Computed values

With r²SCAN, we obtain for orthorhombic Mg2S4Th(100) surface (No. 62) an E_surf of 0.65 J/m2.
Calculations on the (10-1) surface of SrRu3O6 (C2/m) with r²SCAN yield an E_surf of 1.07 J/m2.